Within DFT-r2SCAN, ordered MgGe2TeS0.5Se1.5 (space group Cm) is found to have a volume of 24.0 Å³/atom.
Within r2SCAN+D3(BJ)-ATM, Sc5N4 (space group R-3m) is found to have a volume of 12.8 Å³/atom.
Within DFT (LDA), caesium dichlorobromide (space group P63/mmc) is found to have an energy of formation of -1.30 eV/atom.
NiRuAl2 (space group I-4m2) was studied in DFT-PBEsol (remark: without LO-TO splitting), where its top optical phonon equals 365 cm-1.
caesium tellurate (space group I4/mmm) was studied in DFT-r2SCAN, where its density equals 5.932 g/cm³, its mean distance to the nearest neighbour equals 2.209 Å, its lattice constant a equals 4.054 Å, its lattice constant c equals 15.58 Å and its mean distance from the Cs site to its 9 nearest neighbours equals 3.109 Å.
ordered In0.25Al0.75P0.5Sb0.5 (space group Cmm2) was studied in DFT-r2SCAN, where its mean electron mass equals 0.22 m_e.
Within DFT-HSE06, TlInSeI6 (space group I-4) is found to have a calculated band gap of 1.69 eV.
Ba2LaRuO6 (space group R-3) (+2% strain along [0001], no Poisson relaxation) was studied in B1WC (remark: not the ground state), where its net moment equals 0.30 μB/atom.
ordered Sc3Sn0.5Si0.5O (space group Fm-3m) was studied in DFT-HSE06, where its bulk modulus equals 114 GPa.
VMoIrAu (space group Pmmm) (on the lattice of VMoIrRh) was studied in DFT-r2SCAN, where its electron-phonon coupling constant λ equals 0.475 and its electrons' mean free path at 300 K equals 5.928 nm.
Al2Tl2OSe3 (space group P3m1) was studied in DFT-HSE06, where its lowest optical phonon at the zone centre (negative if imaginary) equals -166.3 cm⁻¹.
NiCuBi2 (space group P-3m1) was studied in HISS, where its bulk modulus equals 86 GPa.